Simulation summary

## AuPd₂Sn₂ (P3m1, no. 156), at 3 GPa
DFT (r2SCAN) results
calculated bandgap: 0.00 eV

## B₄Ca₂Cu₂Rh₃ (Fmmm, no. 69)
DFT-PBEsol results
calculated bandgap: 0.00 eV

## InS₂Sc (R3m, no. 160), -2.4% biaxial strain in the (0001) plane
hybrid DFT (HSE06) results
calculated bandgap: 0.74 eV

## Ca₂LaO₆Ru (P-1, no. 2)
B3PW91 results
remark: not the ground state
calculated bandgap: 2.41 eV

## Cd3Te2Se (Cmc21)
hybrid DFT (HSE06) results
calculated bandgap: 1.54 eV

## rock-salt CaO (Fm-3m), at 4 GPa
DFT-PBEsol results
calculated bandgap: 3.50 eV
experimental value: CaO (NaCl type, Fm-3m) at ambient pressure: band gap = 7.0 eV (approximate value)

## CaCu₂In (Fm-3m, no. 225)
hybrid DFT (HSE06) results
calculated bandgap: 0.00 eV

## AlO₆SbSr₂ (I4/m, no. 87)
HLE16 results
calculated bandgap: 2.28 eV

## CdGe₂P₄Zn (I-4, no. 82)
hybrid DFT (HSE06) results
calculated bandgap: 1.84 eV

## Se₅TeZn₆ (P3m1, no. 156)
r2SCAN+rVV10 results
calculated bandgap: 0.99 eV

## CCdN₂ (R-3m, no. 166), +1.5% uniaxial strain along [1-100]
DFT-PBEsol results
calculated bandgap: 2.23 eV

## Ag₅Mg (F-43m, no. 216)
hybrid DFT (HSE06) results
calculated bandgap: 0.00 eV